## initially clean TiN(100) with 1.4 O atoms added per nm², recoil ejection of TiO from the surface, kick along the outward normal to the group TiO as a whole, which has 5 Ti-N bonds to the surface and whose Ti lies 1.66 Å below the highest atom, 0.71 nm² cell at 0 K, one trajectory after a recoil of 7.891 eV
r2SCAN molecular dynamics results
magnetic moment summed over the atomic spheres of the TiO at 167.54 fs: 1.13 μ_B